[r2SCAN+rVV10] O(2×1)/W(110) (θ = 0.50 ML, threefold hollow), reaction Ti(NMe2)4 → Ti(NMe2)3* + NMe2* (dissociative adsorption), in-plane supercell area 1.13 nm²: qB(reacting W, TS) = 0.62 e, qB(reacting O, TS) = -1.25 e, qB(reacting Ti, TS) = 2.12 e, qB(reacting N, TS) = -1.20 e